Calculated properties

GGA-PBEsol predicts that the (100) surface of KHI2 (I4/mcm) (3.9 Å film) has an EA of 2.19 eV.
GGA-PBEsol predicts that the (10-10) surface of RhGe4 (P3121) (3.6 Å film) has an electron work function of 4.64 eV.
HSE06 predicts that neutral O_i in orthorhombic strontium magnesium titanium oxide SrMg2Ti2O7 (Imm2, orthorhombic) (24-atom simulation cell, with respect to the elemental phases) (remark: doubtful: it includes the strain energy of another functional's geometry) has a ΔE_f of 1.51 eV.
r²SCAN predicts that neutral V_O (site 1 of 2) in monoclinic rubidium palladium platinum oxide Rb2PdPtO4 (Pm, monoclinic) (cell size N_atoms = 32) has a mean outward displacement of first-shell atoms from the defect site of -0.075 Å and a displacement d_max of the most displaced host atom of 0.143 Å.
HSE06 predicts that the (11-20) trigonal magnesium beryllium phosphide MgBe2P2 surface (P-3m1, trigonal) (t_film = 5.4 Å) has an E_surf of 1.02 J/m².
r²SCAN gives neutral Au_Yb (4-fold site) in tetragonal Yb5Au3 intermetallic (I4/mcm, tetragonal) (Yb-rich environment, 32 atoms per supercell) a ΔE_f of 1.92 eV.
r²SCAN predicts that a neutral Ta vacancy in Ti5TaIn4 (P4/mmm) (40-atom cell) has a mean outward displacement of first-shell atoms from the defect site of -0.028 Å and a displacement d_max of the most displaced host atom of 0.101 Å.
HSE06 gives a two-dimensional (2D) nanosheet of tetragonal indium lead fluoride In2PbF4 (I4/mmm, tetragonal) (1-layer slab) an EA of 2.30 eV.
SevenNet-l3i5 (machine-learned potential) predicts that vanadium substituting for Cr in monoclinic CrPd3Au2 intermetallic (P2/m, monoclinic) (on 1 of 4 sublattice sites) has a substitutional energy of -0.21 eV.
PET-OMAD-S (machine-learned potential) predicts that the (110) surface of YSc4 (I4/mmm) (7.0 Å film) has an E_surf of 1.06 J/m².
MS2 predicts that a two-dimensional (2D) nanosheet of monoclinic ordered Hf0.8Zr0.2Se2 (C2/m, monoclinic) (1-layer slab) (remark: doubtful: it includes the strain energy of another functional's geometry) has an E_f of -1.37 eV/atom.
HSE06 gives the (100) facet of orthorhombic SrPtGa3 intermetallic (Cmcm, orthorhombic) (t_film = 9.4 Å) (remark: doubtful) an electronic DOS in a window of about ±0.2 eV centered on the Fermi energy of 0.344 states/eV per atom.
HSE06 predicts that tetragonal lanthanum nitride LaN2 (I4/mmm, tetragonal) has an electronic DOS in a window of about ±0.4 eV centered on the Fermi energy of 0.466 states/eV per atom.
r²SCAN predicts that tetragonal calcium manganese germanide CaMn4Ge6 (I-42m, tetragonal) (remark: doubtful; without LO-TO splitting) has a top zone-centre optical mode of 330 cm-1.
GGA-PBEsol gives Ru_Re in tetragonal Re1 S1 Te1 (I-4m2, tetragonal) (on 1 of 8 sublattice sites) (remark: doubtful: the cell isn't fully relaxed) a total magnetic moment per cell of 0.424 Bohr magnetons and a highest spin magnetic moment among all atomic sites of 0.135 Bohr magnetons.
HSE06 gives the (001) monoclinic Ba1 Br2 H4 O2 surface (C2/c, monoclinic) (t_film = 11.4 Å) an EA of 1.63 eV.
SevenNet-l3i5 (machine-learned potential) gives monoclinic As3 Ga2 In2 Sb1 (Cm, monoclinic) a VRH shear modulus G of 20.35 GPa, a Young's modulus E in the Hill approximation of 53.20 GPa, a Poisson's ratio (Hill) of 0.307, a theoretical Vickers hardness (H_v, empirical model) of 3.073 GPa, an isotropic aggregate V_P of 3.736 km/s and a polycrystalline transverse sound velocity of 1.971 km/s.
TM predicts that the (100) monoclinic As2 Ga5 P2 Sb1 surface (C2, monoclinic) (t_film = 13.4 Å) has a computed lowest direct band-gap energy E_dir of 1.056 eV.
GGA-PBEsol gives hexagonal Y2CuAl3 intermetallic (P63/mmc, hexagonal) a lowest q = 0 optical phonon frequency ν_opt (minus sign if imaginary) of 103.6 cm-1.
HISS gives Sn_Sb in trigonal strontium palladium bismuth antimonide Sr3Pd4Bi2Sb2 (P-3m1, trigonal) (with 16.7% tin) an electronic DOS in a window of about ±0.4 eV centered on the Fermi energy of 0.286 states/eV per atom.
r²SCAN+D3(BJ) predicts that a sheet of HfPt2S2Se4 (C2/m) (2 layers) has a m_e* of 0.78 m_e.
GGA-PBEsol predicts that Ba5Au2Ga (Fmmm) has an electronic DOS in a window of about ±0.4 eV centered on the Fermi energy of 1.040 states/eV per atom.
HSE12s predicts that trigonal BaMgZn2Ga2 intermetallic (P-3m1, trigonal) has a computed bandgap of 0.00 eV.
LDA gives neutral Al_As (site 4 of 5) in monoclinic Al2 As5 B1 Ga2 (Cm, monoclinic) (30-atom simulation cell, with respect to the elemental phases) (remark: doubtful: it includes the strain energy of another functional's geometry) a ΔE_f of 2.66 eV.